Q: What does PET-OMAD-S (machine-learned potential) give for hexagonal Ag1 O2 Y1 (P63/mmc) (biaxial ε∥ = -0.5%, (11-20) plane)?
A: The strain energy is 0.674 meV per atom and the avg. in-plane stress (+ = tension) is -1.312 GPa.

Q: What does PET-OMat-S (machine-learned potential) give for trigonal S5 Se1 Zn6 (P3m1) (+1.5% biaxial strain parallel to (0001), zero out-of-plane strain)?
A: The strain energy is 4.552 meV per atom and the avg. in-plane stress (+ = tension) is 2.255 GPa.

Task: estimate the PET-OMat-S+D3(BJ) (machine-learned potential) result for MgZnBi4O12 (Pm) (+0.8% biaxial strain in the (001) plane).
Answer: strain energy 1.103 meV per atom and avg. in-plane stress (+ = tension) 1.552 GPa

Q: What does DFT (PBEsol) give for orthorhombic C1 N3 Nb2 Ti2 (Pmmm) (biaxial ε∥ = +1%, (100) plane)?
A: The strain energy is 3.509 meV per atom and the avg. in-plane stress (+ = tension) is 6.139 GPa.

Task: estimate the PET-MAD-S 1.6 (machine-learned potential) result for SnSi5C3Ge3 (P3m1) (+1% uniaxial strain along [0001], other dimensions held).
Answer: strain energy 1.279 meV per atom and σ (uniaxial, tension positive) 2.545 GPa

Q: What does PET-OMat-S (machine-learned potential) give for RuNiGeSi (P21/m) (+4.5% biaxial strain in the (010) plane)?
A: The strain energy is 45.83 meV per atom and the avg. in-plane stress (+ = tension) is 11.76 GPa.

Task: estimate the PET-OMat-S (machine-learned potential) result for high quartz (SiO2) (+2.4% strain along [1-100], no Poisson relaxation).
Answer: strain energy 4.953 meV per atom and σ (uniaxial, tension positive) 4.711 GPa

Task: estimate the DFT (PBE) result for rhombohedral Cd1 Pb1 Se1 Te1 (R3m) (biaxial ε∥ = +2.4%, (10-10) plane).
Answer: strain energy 6.611 meV per atom and avg. in-plane stress (+ = tension) 1.457 GPa